{"formula": "Mg6PtAu2 intermetallic", "sg": "Immm", "xc": "r²SCAN", "elastic constant (C11) [GPa]": 85.1, "elastic constant (C12) [GPa]": 50.2, "elastic constant (C13) [GPa]": 57.6, "elastic constant (C22) [GPa]": 89.4, "elastic constant (C23) [GPa]": 51.0, "elastic constant (C33) [GPa]": 82.7}
{"formula": "Sc2K2TeS6", "sg": "C2/m", "xc": "r2SCAN+rVV10", "elastic constant (C44) [GPa]": 19.6, "elastic constant (C55) [GPa]": 20.5, "elastic constant (C66) [GPa]": 36.7, "elastic constant (C15) [GPa]": -8.5, "elastic constant (C25) [GPa]": 8.5, "elastic constant (C35) [GPa]": -0.3}
{"formula": "C12H10N4", "sg": "P2_1/c", "xc": "r2SCAN+rVV10", "elastic constant (C46) [GPa]": 1.5}
{"formula": "La3PdAg intermetallic", "sg": "P-1", "xc": "r²SCAN", "elastic constant (C44) [GPa]": 12.8, "elastic constant (C55) [GPa]": 7.9, "elastic constant (C66) [GPa]": 11.9, "elastic constant (C14) [GPa]": 2.6, "elastic constant (C15) [GPa]": -0.9, "elastic constant (C16) [GPa]": 1.8}